Calculated properties

Formula; Symmetry; Method; Remark; Result
WRu5Si4; P4/mmm, tetragonal; r²SCAN; -; "W 5d orbital occupancy per atom 4.7; W 5d-band center vs. EF (occupied states) -2.77 eV; Ru 4d orbital occupancy per atom 7.5; Ru 4d-band center vs. EF (occupied states) -3.28 eV; Si 3p orbital occupancy per atom 2.5; Si 3p-band center vs. EF (occupied states) -5.33 eV"
PtAsP; P21/c, monoclinic; r²SCAN; metallic, and in good metals electrons carry most of the heat; "ratio of bulk to shear moduli (K/G) 1.66; longitudinal sound velocity 5.53 km/s; sound velocity vT (shear mode) 3.20 km/s; average sound velocity 3.55 km/s; θD 408 K; κ_min 0.99 W m⁻¹ K⁻¹"
NaAlOS; Pmc21, orthorhombic; r2SCAN shifted to the HSE06 gap; -; "static index of refraction (electronic only) 1.79; electronic dielectric constant 3.19; real refractive index (589 nm) 1.82; long-wavelength Δn 0.132; optical anisotropy Δn (589 nm) 0.148; V-number 32"
BaLa4In5; P4/mmm; r²SCAN; -; "In 5s orbital occupancy per atom 1.3; In 5s-band center vs. EF (occupied states) -5.30 eV; In 5p orbital occupancy per atom 2.1; In 5p-band center vs. EF (occupied states) -1.40 eV"
Cs3Ge2BO7; C2/c, monoclinic; r²SCAN; -; mean atomic volume 18.3 Å³ per atom
NH4InBr3; P-1, triclinic; r2SCAN+rVV10; -; mean atomic volume 20.7 Å³ per atom
Na3PdRh3O8; R-3m; r²SCAN; -; "average Bader volume of Na 7.8 Å^3; average Bader volume of Pd 11.4 Å^3; average Bader volume of Rh 12.4 Å^3; average Bader volume of O 12.4 Å^3"
Hf5PdSn3; P63/mcm, hexagonal; r²SCAN; -; "Sn 5p orbital occupancy per atom 3.0; Sn 5p-band center vs. EF (occupied states) -3.00 eV"
NaPuAs2O7; P1, triclinic; r2SCAN+U; -; maximum local spin magnetic moment μ_spin within a sphere 2.54 Bohr magnetons
ThRu2B2; Fddd, orthorhombic; r²SCAN; -; ρλ along the worst axis 28.6 ×10⁻¹⁶ Ω m²
orthorhombic perovskite CaVO3; -; r2SCAN+U; -; "maximum local spin magnetic moment μ_spin within a sphere 0.75 Bohr magnetons; mean spin-splitting energy over the uppermost 1 eV of the occupied bands 0.006 eV; average spin splitting within 1 eV above the conduction band minimum 0.008 eV; energy by which the best altermagnetic configuration is favored over the best non-altermagnetic one 9.0 meV per magnetic atom"
Fr2NaLuBr6; Fm-3m, cubic; r2SCAN+rVV10; -; mean atomic volume 34.9 Å³ per atom
NiMnTeS; R3m, rhombohedral; r2SCAN+rVV10; metallic, and in good metals electrons carry most of the heat; "ratio of bulk to shear moduli (K/G) 3.49; longitudinal sound velocity 3.05 km/s; sound velocity vT (shear mode) 1.39 km/s; average sound velocity 1.57 km/s; θD 170 K; κ_min 0.43 W m⁻¹ K⁻¹"
Pt4GaSi; P4/mmm, tetragonal; r²SCAN; -; "interband part of Im ε(ω) at a photon energy of 0.5 eV 18; interband part of Im ε(ω) at a photon energy of 0.75 eV 25; interband part of Im ε(ω) at a photon energy of 1 eV 34; interband part of Im ε(ω) at a photon energy of 1.25 eV 32; interband part of Im ε(ω) at a photon energy of 1.5 eV 29; interband part of Im ε(ω) at a photon energy of 2 eV 23"
Cm2O2Se; P-3m1, trigonal; r²SCAN; -; "density of states effective mass for electrons 0.70 m_0; NC (300 K) 1.5e+19 per cm³; energy of the next same-spin conduction band above the lowest conduction band 0.30 eV; mh 1.0 m_0; valence-band density-of-states effective mass 2.2 m_0; effective density of states at the valence band edge at 300 K 8.3e+19 per cm³"
triclinic Sr2V2O7; -; r²SCAN; -; "V 3d orbital occupancy per atom 3.0; centre of gravity of the occupied V 3d states with respect to the top of the valence band -2.85 eV; O 2p orbital occupancy per atom 4.9; centre of gravity of the occupied O 2p states with respect to the top of the valence band -1.80 eV"
Co4PdPt4; I4/mmm, tetragonal; r²SCAN; -; "interband part of Im ε(ω) at a photon energy of 0.5 eV 128; interband part of Im ε(ω) at a photon energy of 0.75 eV 92; interband part of Im ε(ω) at a photon energy of 1 eV 64; interband part of Im ε(ω) at a photon energy of 1.25 eV 52; interband part of Im ε(ω) at a photon energy of 1.5 eV 36; interband part of Im ε(ω) at a photon energy of 2 eV 25"
In2CrVO6; R3, rhombohedral; r2SCAN+U; -; magnetisation μ0M 0.52 T
ScNi2Ir; P4/mmm, tetragonal; r²SCAN; -; theoretical energy band gap 0.00 eV
HfTi2N4; Cmcm, orthorhombic; HSE; -; theoretical energy band gap 0.00 eV
In2SnSe; I-42d; r2SCAN+rVV10; -; theoretical energy gap including spin-orbit interaction 0.00 eV
C14H8Mn2N2O10; P21/c; r2SCAN+rVV10; -; CBM effective mass 6.00 m_0
MoRh6Pt2; C2/m; r²SCAN; -; "electric field gradient Vzz at Mo 1.83 ×10²¹ V/m²; η of the EFG at Mo 0.42; magnitude of the Mo quadrupole coupling constant 0.972 MHz; Mo NQR frequency ν_NQR (highest line) 0.282 MHz"
Ta2Te3; P21/m; HSE; -; theoretical energy gap including spin-orbit interaction 0.00 eV
Ca11GaSb9; Iba2, orthorhombic; r2SCAN+rVV10; -; theoretical direct band gap with SOC 1.14 eV
P3BrCl14; I4/m, tetragonal; r2SCAN+rVV10; -; "energy above the convex hull 0.0 meV per atom; cohesive energy Ec 2.49 eV per atom; mass density 2.45 g/cc"
RbK2Au3As2; R-3m, rhombohedral; r2SCAN+rVV10 shifted to the HSE06 gap; -; "static index of refraction (electronic only) 2.99; electronic dielectric constant 8.93; real refractive index (589 nm) 3.95; long-wavelength Δn 0.281; optical anisotropy Δn (589 nm) 0.907; direct-transition absorption onset at α = 1 × 10⁴ cm⁻¹ 1.46 eV"
SrMgZnGe2; I-4m2, tetragonal; r²SCAN; -; "nearest-neighbour Ge–Ge distance 2.56 Å; closest Mg–Ge contact distance 2.67 Å; closest Zn–Ge contact distance 2.67 Å; closest Sr–Ge contact distance 3.38 Å"
CaYMn4Ge4; P4/mmm, tetragonal; r²SCAN; -; mean atomic volume 18.5 Å³ per atom
CsCu2Sc3Te6; C2/m, monoclinic; r2SCAN+rVV10; -; ΔE(VB1–VB2) 0.41 eV
Rb3NaAg2Bi2; Pm; HSE; -; "theoretical minimum vertical gap between the valence and conduction bands 1.32 eV; theoretical energy gap including spin-orbit interaction 0.82 eV; theoretical direct band gap with SOC 0.98 eV"
BiGa2RuO8; Cmmm, orthorhombic; r²SCAN; -; "elastic shear modulus 91.6 GPa; E 239 GPa; Poisson coefficient 0.30; mass density 7.26 g/cc; incompressibility K 200 GPa; elastic anisotropy (universal index) 1.4"